DFT results

When Hf3Pd4Ge2As2 in Immm is calculated with r²SCAN, the volume is 17.0 Å³ per atom.